Calculated properties

| crystal | method | remark | electron barrier [eV] | hole barrier [eV] |
|---|---|---|---|---|
| hexagonal La(0001)/Fe3Al2Si3(001) interface | r2SCAN+rVV10 with HSE06 band edges | this method failed a lab check: a barrier's change between two metals on one substrate | 0.841 | 0.163 |
| WB2(0001)/YSF(0001) interface | r2SCAN+rVV10 with HSE06 band edges | this method failed a lab check: a barrier's change between two metals on one substrate | 0.893 | 2.64 |